{"compound": "monoclinic SnGeSi2O8", "space_group": "Pm", "system": "+2% biaxial strain in the (010) plane, other dimensions held", "method": "DFT (LDA)", "strain energy per atom [meV/atom]": 11.50, "average in-plane stress (tensile positive) [GPa]": 9.665}
{"compound": "MgSn3Zn2O6", "space_group": "Pm", "system": "-1.5% biaxial strain in the (001) plane", "method": "PBE+D3(BJ)", "strain energy per atom [meV/atom]": 2.576, "average in-plane stress (tensile positive) [GPa]": -1.608}
{"compound": "monoclinic LaYTa2O8", "space_group": "P2", "system": "+1.6% uniaxial strain along [001], other dimensions held", "method": "SevenNet-l3i5+D3(BJ) (machine-learned potential)", "strain energy per atom [meV/atom]": 2.644, "stress along the uniaxial loading direction (positive for tension) [GPa]": 4.062}
{"compound": "nickel oxide", "system": "two-dimensional (2D) nanosheet, -0.8% uniaxial strain in its plane, at right angles to a shortest lattice vector", "method": "CHGNet 0.3.0 (machine-learned potential)", "strain energy per atom [meV/atom]": 0.204, "in-plane uniaxial stress (+ tensile, − compressive) [N/m]": -0.477}
{"compound": "rhombohedral ordered Mg0.8Zn0.2O", "space_group": "R-3m", "system": "+3% biaxial strain in the (10-10) plane", "method": "rigid-ion Morse (force field)", "strain energy per atom [meV/atom]": 16.87, "average in-plane stress (tensile positive) [GPa]": 9.052}
{"compound": "monoclinic SnHfSiO6", "space_group": "P2", "system": "+2% biaxial strain in the (001) plane", "method": "DFT-PBE", "strain energy per atom [meV/atom]": 4.216, "average in-plane stress (tensile positive) [GPa]": 1.784}
{"compound": "monoclinic Hf3Zr4N7", "space_group": "C2/m", "system": "+2% biaxial strain in the (100) plane", "method": "PET-OMat-S (machine-learned potential)", "strain energy per atom [meV/atom]": 12.07, "average in-plane stress (tensile positive) [GPa]": 8.017}
{"compound": "rhombohedral calcium nitride chloride", "space_group": "R-3m", "system": "-1% uniaxial strain along [0001]", "method": "PBE+D3(BJ)", "strain energy per atom [meV/atom]": 0.612, "stress along the uniaxial loading direction (positive for tension) [GPa]": -1.062}
{"compound": "BaSrRu2O6", "space_group": "P4/mmm", "system": "-2% uniaxial strain along [110]", "method": "SevenNet-0 (machine-learned potential)", "strain energy per atom [meV/atom]": 2.552, "stress along the uniaxial loading direction (positive for tension) [GPa]": -3.133}
{"compound": "orthorhombic MnFeNi", "space_group": "Imm2", "system": "-1.2% biaxial strain in the (001) plane", "method": "MACE-MPA-0 (machine-learned potential)", "strain energy per atom [meV/atom]": 3.033, "average in-plane stress (tensile positive) [GPa]": -3.652}
{"compound": "orthorhombic CaPb2Zr3O9", "space_group": "Amm2", "system": "+2% uniaxial strain along [010]", "method": "MACE-MPA-0 (machine-learned potential)", "strain energy per atom [meV/atom]": 3.105, "stress along the uniaxial loading direction (positive for tension) [GPa]": 3.297}
{"compound": "monoclinic ordered PtGe0.25Si0.75", "space_group": "Pm", "system": "+2.4% uniaxial strain along [100], other dimensions held", "method": "PET-OMat-S (machine-learned potential)", "strain energy per atom [meV/atom]": 5.350, "stress along the uniaxial loading direction (positive for tension) [GPa]": 4.328}
{"compound": "Cd7ZnS4Te4", "space_group": "R3m", "system": "+3% uniaxial strain along [0001]", "method": "DFT-PBEsol", "strain energy per atom [meV/atom]": 4.835, "stress along the uniaxial loading direction (positive for tension) [GPa]": 1.951}
{"compound": "Th2N2BrCl", "space_group": "P21/m", "system": "+1.5% biaxial strain in the (001) plane", "method": "DFT (r2SCAN)", "strain energy per atom [meV/atom]": 3.658, "average in-plane stress (tensile positive) [GPa]": 1.826}
{"compound": "orthorhombic TaNbO5", "space_group": "Pmn2_1", "system": "+0.5% uniaxial strain along [010]", "method": "DFT (LDA)", "strain energy per atom [meV/atom]": 0.311, "stress along the uniaxial loading direction (positive for tension) [GPa]": 1.776}
{"compound": "trigonal ordered In0.5Ga0.5As", "space_group": "P3m1", "system": "-1.5% biaxial strain in the (0001) plane", "method": "PET-OMat-S (machine-learned potential)", "strain energy per atom [meV/atom]": 4.587, "average in-plane stress (tensile positive) [GPa]": -1.909}
{"compound": "trigonal PdNi2", "space_group": "P-3m1", "system": "-1% uniaxial strain along [0001]", "method": "PET-OMat-S (machine-learned potential)", "strain energy per atom [meV/atom]": 1.087, "stress along the uniaxial loading direction (positive for tension) [GPa]": -2.793}
{"compound": "β-molybdenum ditelluride", "system": "-2.4% biaxial strain in the (001) plane, other dimensions held", "method": "PBE+D3(BJ)", "remark": "doubtful", "strain energy per atom [meV/atom]": 17.86}
{"compound": "GeSiO4", "space_group": "P-421m", "system": "+2% biaxial strain in the (001) plane", "method": "CHGNet 0.3.0 (machine-learned potential)", "strain energy per atom [meV/atom]": 8.017, "average in-plane stress (tensile positive) [GPa]": 6.881}
{"compound": "rhombohedral InAlPAs", "space_group": "R3m", "system": "-2% biaxial strain in the (0001) plane", "method": "PET-OMAD-S+D3(BJ) (machine-learned potential)", "strain energy per atom [meV/atom]": 8.098, "average in-plane stress (tensile positive) [GPa]": -2.895}
{"compound": "tetragonal SrCaMn2Bi4", "space_group": "P4mm", "system": "+2.4% uniaxial strain along [100], other dimensions held", "method": "PET-OMat-S (machine-learned potential)", "remark": "not the ground state", "strain energy per atom [meV/atom]": 3.454, "stress along the uniaxial loading direction (positive for tension) [GPa]": 1.538}
{"compound": "cubic BaSrNb2O6", "space_group": "Fm-3m", "system": "+0.5% biaxial strain in the (001) plane", "method": "CHGNet 0.3.0 (machine-learned potential)", "strain energy per atom [meV/atom]": 0.488, "average in-plane stress (tensile positive) [GPa]": 1.134}
{"compound": "orthorhombic lead(II) oxide", "space_group": "Pmn2_1", "system": "+1.5% biaxial strain in the (010) plane, other dimensions held", "method": "DFT (LDA)", "remark": "doubtful", "strain energy per atom [meV/atom]": 4.465, "average in-plane stress (tensile positive) [GPa]": 2.658}
{"compound": "zinc-blende AlAs", "space_group": "F-43m", "system": "+4.5% uniaxial strain along [001], other dimensions held", "method": "GFN1-xTB (tight binding)", "strain energy per atom [meV/atom]": 11.88, "stress along the uniaxial loading direction (positive for tension) [GPa]": 3.835}
{"compound": "trigonal PdCu7In4", "space_group": "P-3m1", "system": "-1% uniaxial strain along [11-20]", "method": "PET-OMAD-S (machine-learned potential)", "strain energy per atom [meV/atom]": -1.287, "stress along the uniaxial loading direction (positive for tension) [GPa]": 1.859}
{"compound": "β-silicon nitride", "system": "+1.5% biaxial strain in the (0001) plane", "method": "PET-MAD-S 1.6 (machine-learned potential)", "strain energy per atom [meV/atom]": 7.771, "average in-plane stress (tensile positive) [GPa]": 7.908}
{"compound": "WMo3S8", "space_group": "Imm2", "system": "-3% uniaxial strain along [001], other dimensions held", "method": "GFN1-xTB (tight binding)", "remark": "doubtful: it relaxed to a cell whose proportions differ from the given one's by over 8%", "strain energy per atom [meV/atom]": 8.582, "stress along the uniaxial loading direction (positive for tension) [GPa]": -5.400}
{"compound": "rhombohedral silver chromium disulfide", "space_group": "R3m", "system": "+2% uniaxial strain along [0001]", "method": "PET-OMat-S (machine-learned potential)", "strain energy per atom [meV/atom]": 2.428, "stress along the uniaxial loading direction (positive for tension) [GPa]": 2.105}
{"compound": "orthorhombic W3MoSe4Te4", "space_group": "Pmm2", "system": "-2% uniaxial strain along [001]", "method": "PET-OMat-S+D3(BJ) (machine-learned potential)", "strain energy per atom [meV/atom]": 3.611, "stress along the uniaxial loading direction (positive for tension) [GPa]": -2.659}
{"compound": "SnSi7", "space_group": "Pm", "system": "-0.75% biaxial strain in the (100) plane", "method": "PET-OMat-S (machine-learned potential)", "strain energy per atom [meV/atom]": 1.432, "average in-plane stress (tensile positive) [GPa]": -1.393}
{"compound": "alpha-titanium nitride bromide", "space_group": "Pmmn", "system": "-1.5% uniaxial strain along [001]", "method": "MACE-MPA-0+D3(BJ) (machine-learned potential)", "strain energy per atom [meV/atom]": 0.559, "stress along the uniaxial loading direction (positive for tension) [GPa]": -0.686}
{"compound": "hexagonal silica", "space_group": "P6_222", "system": "+2.4% biaxial strain in the (10-10) plane", "method": "optB88-vdW", "strain energy per atom [meV/atom]": 9.140, "average in-plane stress (tensile positive) [GPa]": 4.285}